First-principles data

the reaction WO2Br* → WO2* + Br* on W(110) was studied in RPBE//rev-vdW-DF2 (remark: this method puts whole depositions too far uphill), where its energy change of the surface reaction, each species adsorbed on its own equals -0.60 eV.
The etch step (*Ge)2(*GeF)SiF + F(g) → (*Ge)2SiF2 + *GeF• (F• breaking the Si-Ge dimer bond, from the Si side; Ge in place of three of the site's Si neighbours) on Si(100)-(2×1), with one F on each dimer atom (1.18 nm² cell) was studied in RPBE//r²SCAN+rVV10 (remark: not checked against measurements), where its reaction energy relative to the separated reactants equals -3.85 eV.